DFT results

With r²SCAN+U, we obtain for MnGaRuO6 (P42nm) a plasma frequency of 0.45 eV, a rms Fermi velocity of 1.10 ×10⁵ m/s, a resistivity times mean free path of 318 ×10⁻¹⁶ Ω m², a lowest plasma frequency of 0.29 eV, a highest plasma frequency of 0.52 eV and a resistivity times mean free path along best axis of 240 ×10⁻¹⁶ Ω m². Calculations on CuAgGa (P4/nmm) with r2SCAN yield a plasma frequency of 7.91 eV, a rms Fermi velocity of 12.3 ×10⁵ m/s, a resistivity times mean free path of 9.95 ×10⁻¹⁶ Ω m², a lowest plasma frequency of 7.39 eV, a highest plasma frequency of 8.16 eV and a resistivity times mean free path along best axis of 9.25 ×10⁻¹⁶ Ω m². Calculations on ordered Ta1.5Nb1.5Rh (Pmm2) with r2SCAN yield a plasma frequency of 3.73 eV, a rms Fermi velocity of 4.50 ×10⁵ m/s, a resistivity times mean free path of 16.5 ×10⁻¹⁶ Ω m², a lowest plasma frequency of 3.70 eV, a highest plasma frequency of 3.76 eV and a resistivity times mean free path along best axis of 15.7 ×10⁻¹⁶ Ω m². With r2SCAN, we obtain for Ir5Zn2GaB2 (P4/mbm) a plasma frequency of 4.46 eV, a rms Fermi velocity of 6.28 ×10⁵ m/s, a resistivity times mean free path of 17.2 ×10⁻¹⁶ Ω m², a lowest plasma frequency of 3.54 eV, a highest plasma frequency of 5.88 eV and a resistivity times mean free path along best axis of 10.3 ×10⁻¹⁶ Ω m². Calculations on Ta3CrB8 (P6/mmm) with r2SCAN yield a plasma frequency of 5.33 eV, a rms Fermi velocity of 6.64 ×10⁵ m/s, a resistivity times mean free path of 12.2 ×10⁻¹⁶ Ω m², a lowest plasma frequency of 4.10 eV, a highest plasma frequency of 5.85 eV and a resistivity times mean free path along best axis of 10.2 ×10⁻¹⁶ Ω m². With r²SCAN+U, we obtain for CoSc2IrO8 (Cmmm) a plasma frequency of 1.26 eV, a rms Fermi velocity of 1.67 ×10⁵ m/s, a resistivity times mean free path of 56.8 ×10⁻¹⁶ Ω m², a lowest plasma frequency of 1.16 eV, a highest plasma frequency of 1.39 eV and a resistivity times mean free path along best axis of 46.8 ×10⁻¹⁶ Ω m². With r2SCAN, we obtain for Ba3Zn2In2 (C2/m) a plasma frequency of 2.54 eV, a rms Fermi velocity of 4.03 ×10⁵ m/s, a resistivity times mean free path of 32.2 ×10⁻¹⁶ Ω m², a lowest plasma frequency of 1.16 eV, a highest plasma frequency of 3.48 eV and a resistivity times mean free path along best axis of 17.6 ×10⁻¹⁶ Ω m². With r2SCAN, we obtain for Y2RuSn2 (Ibam) a plasma frequency of 2.47 eV, a rms Fermi velocity of 3.48 ×10⁵ m/s, a resistivity times mean free path of 30.2 ×10⁻¹⁶ Ω m², a lowest plasma frequency of 1.99 eV, a highest plasma frequency of 2.75 eV and a resistivity times mean free path along best axis of 25.6 ×10⁻¹⁶ Ω m². With r2SCAN, we obtain for Ca3Pt3CuAs4 (Pmmm) a plasma frequency of 3.46 eV, a rms Fermi velocity of 6.23 ×10⁵ m/s, a resistivity times mean free path of 27.7 ×10⁻¹⁶ Ω m², a lowest plasma frequency of 3.27 eV, a highest plasma frequency of 3.80 eV and a resistivity times mean free path along best axis of 23.0 ×10⁻¹⁶ Ω m². Calculations on CaLa2Pd2 (P4/mbm) with r2SCAN yield a plasma frequency of 3.10 eV, a rms Fermi velocity of 3.46 ×10⁵ m/s, a resistivity times mean free path of 18.9 ×10⁻¹⁶ Ω m², a lowest plasma frequency of 3.08 eV, a highest plasma frequency of 3.13 eV and a resistivity times mean free path along best axis of 18.3 ×10⁻¹⁶ Ω m². With r2SCAN, we obtain for TiTa14Ru (Cmmm) a plasma frequency of 5.44 eV, a rms Fermi velocity of 4.29 ×10⁵ m/s, a resistivity times mean free path of 7.75 ×10⁻¹⁶ Ω m², a lowest plasma frequency of 4.65 eV, a highest plasma frequency of 6.57 eV and a resistivity times mean free path along best axis of 5.40 ×10⁻¹⁶ Ω m². Calculations on NdNiSn (Pnma) with r2SCAN yield a plasma frequency of 2.77 eV, a rms Fermi velocity of 2.81 ×10⁵ m/s, a resistivity times mean free path of 19.4 ×10⁻¹⁶ Ω m², a lowest plasma frequency of 2.40 eV, a highest plasma frequency of 3.38 eV and a resistivity times mean free path along best axis of 12.5 ×10⁻¹⁶ Ω m².